Simulation summary

Compound & Symmetry & Case & expt. & Method & Remark & Result \\
\hline
Be$_4$TeS$_3$ & Pmn2$_1$ & - & - & derived from a search for surface states (r2SCAN) & may differ on a face or cut of like energy & bulk bandgap retention at the surface with a semilocal functional 90 % \\
LiAsTeO$_6$ & P-31c & - & - & r2SCAN meta-GGA & - & bulk modulus B$_0$ 83 GPa \\
CaMn2Ga2C & P4/mmm & - & - & r2SCAN meta-GGA & - & magnetic moment per atom 0.00 μB/atom \\
LaTiClF6 & Pnma & - & - & r2SCAN meta-GGA & - & self-trapping energy of the hole polaron 1.26 eV; STH level depth 3.01 eV \\
Zr$_3$HfSr$_2$Ba$_2$O$_{12}$ & P2$_1$/c & - & - & HSE06 hybrid DFT & - & theoretical minimum direct energy gap 5.13 eV; theoretical band gap with SOC 5.11 eV \\
TiBeCs$_2$S$_4$ & Fddd & - & - & r2SCAN meta-GGA & - & magnetic moment per atom 0.00 μB/atom \\
C$_2$O$_5$F$_2$ & P4$_1$2$_1$2 & - & - & r2SCAN+rVV10 & - & bulk modulus B$_0$ 16 GPa \\
dilithium acetylide (Li$_2$C$_2$) & Immm & - & - & HSE06 hybrid DFT & - & theoretical bandgap 4.72 eV \\
barium zinc oxide (BaZnO$_2$) & P3$_1$21 & - & - & evGW0 from r2SCAN & - & lowest direct quasiparticle bandgap at the evGW₀ level 4.70 eV \\
Ta$_3$SnY$_8$O$_{21}$ & C2 & - & - & r2SCANh & - & magnetic moment per atom 0.00 μB/atom \\
As$_2$Te$_2$Se & R-3m & - & As2Te2Se (amorphous): optical gap = 0.89 eV (optical absorption edge) & HSE06 hybrid DFT & - & theoretical minimum direct energy gap 0.76 eV; theoretical band gap with SOC 0.51 eV \\
Pa(OH)$_5$·H$_2$O & Cm & - & - & r2SCAN+rVV10 & - & formation enthalpy -1.72 eV/atom \\
aluminium antimonide (AlSb) & - & - & density = 4.26 g/cm³ (cubic, 298 K), cohesive energy = 160 kcal/mol & r2SCAN meta-GGA & - & density ρ 4.19 g/cm³; energy relative to competing phases -270 meV per atom; cohesive energy E$_c$ 3.34 eV/atom \\
ZrBe$_2$Ba$_2$O$_6$ & C2/m & - & - & HSE06 hybrid DFT & - & theoretical bandgap 5.95 eV \\
Pr3Tb3Al2Br6 & Fmmm & - & - & vdW-DF2 & 4f moments left out & magnetic moment per atom 0.00 μB/atom \\
thallium(I) uranate (Tl$_2$UO$_4$) & Pbam & no spin & - & r2SCAN meta-GGA & - & mean atomic volume 18.9 Å^3/atom \\
InMgSbTe & Pmn2$_1$ & - & - & r2SCAN+rVV10 & - & formation enthalpy -0.56 eV/atom \\
V$_2$Si$_2$O$_8$(OH)$_2$·H$_2$O & P-1 & - & - & r2SCAN+U+rVV10 & - & density ρ 2.56 g/cm³; energy relative to competing phases 77 meV per atom \\
Au$_2$Na$_8$Te$_5$Cl$_{30}$ & P-1 & - & - & r2SCAN+rVV10 & - & shear modulus G 6 GPa; E 17 GPa \\
CuSbP$_2$O$_8$ & C2/m & - & - & r2SCAN meta-GGA & - & mean atomic volume 14.0 Å^3/atom \\
WLiAsO$_6$ & P4$_2$nm & - & - & r2SCAN meta-GGA & - & theoretical bandgap 2.46 eV \\
TaSeS(100) surface & Pnma & - & - & r2SCAN+rVV10 & - & ionization potential (IP) 5.85 eV \\
Cs2UO4 & I4/mmm & - & - & r2SCAN+rVV10, from the elastic constants & - & polycrystalline longitudinal sound velocity 3.69 km/s; transverse elastic wave velocity v$_t$ of the polycrystalline material 1.96 km/s; θ$_D$ from the elastic constants C$_{ij}$ 224 K \\
GaTa$_9$CsTe$_4$ & P4/mmm & - & - & a learned potential, on a structure that the potential relaxed and DFT didn't & - & equilibrium volume V$_0$ from ML force field relaxation only (no DFT relaxation) 23.56 Å^3/atom; energy of formation ΔE$_f$ from a machine-learned interatomic potential at the geometry optimized with that potential rather than DFT -0.249 eV/atom; machine-learned force field energy above the hull of competing phases (MLFF-optimised geometry, not optimised by DFT) 142 meV per atom \\